PBE+U gives K14MnNiO9 (P3) a ΔE_f of -1.32 eV per atom. MACE-MPA-0 (machine-learned potential) gives Hf2Fe4InAs (R-3m, No. 166) a ΔE_f of -0.11 eV per atom. DFT-PBE gives Ta3W2C3Si2 (R3m, No. 160) (remark: doubtful: it includes the strain energy of another functional's geometry) a ΔE_f of -0.25 eV per atom. PBE+U predicts that Y3Mn2Bi3O14 (R-3m, No. 166) has a ΔE_f of -2.38 eV per atom. rev-vdW-DF2 gives Co6ZrSnGe5 (P-6m2, No. 187) (remark: doubtful: it includes the strain energy of another functional's geometry) a ΔE_f of -0.30 eV per atom. PET-OMat-S (machine-learned potential) gives TiCo6Pb3Si3 (P3m1) a ΔE_f of 0.06 eV per atom. MACE-MPA-0 (machine-learned potential) gives Zr5NbC3N3 (P3m1, No. 156) a ΔE_f of -1.27 eV per atom. rev-vdW-DF2 predicts that YNbSe2Te2 (P-6m2) has a ΔE_f of -0.80 eV per atom. DFT-PBE predicts that Bi2RuAlO6 (I4/m, No. 87) has a ΔE_f of -1.38 eV per atom. DFT-PBE gives an atomically thin sheet of ReMoTe4 a ΔE_f of -0.13 eV per atom. PBE+D3(BJ) predicts that WSSe (P3m1) has a ΔE_f of -0.74 eV per atom. r2SCAN+rVV10 predicts that HfZrTi2O8 (Pm, No. 6) (remark: doubtful: it includes the strain energy of another functional's geometry) has a ΔE_f of -3.59 eV per atom. PET-OMat-S+D3(BJ) (machine-learned potential) gives CsRbCa2I6 (P4/mmm, No. 123) a ΔE_f of -1.86 eV per atom. DFT-PBE predicts that Au4Cu5Sn3 (P3m1, No. 156) has a ΔE_f of 0.05 eV per atom. PBE+U predicts that V3AsO7 (R3m, No. 160) has a ΔE_f of -2.24 eV per atom. optB88-vdW gives SiSn (F-43m, No. 216) a ΔE_f of 0.17 eV per atom.